Computed values

wurtzite ZnO(101̄0) bearing 11.9 F per nm² after fluorination, N atom (bonded to 2 C and Si) of intact adsorbed SiMe2(NMe2)2, coverage 0.75 per nm²; HSE06 ΔSCF on r²SCAN+rVV10 geometries (remark: its lab check passed, but had no case like this; the surface is metastable, as it has a lower form; a bond of the surface opens); BE(N 1s) relative to E_vac of the surface prior to adsorption (single-line experimental calibration): 405.32 eV